{"formula": "O at the Σ5 (310)[001] symmetric tilt grain boundary in fcc Ir", "case": "boundary loaded with 1.07 solute atoms per nm²", "xc": "r²SCAN", "remark": "this method missed its lab check", "solute segregation energy from its most stable site in bulk Ir to the most favourable segregation site (negative for exothermic segregation) [eV]": -1.35}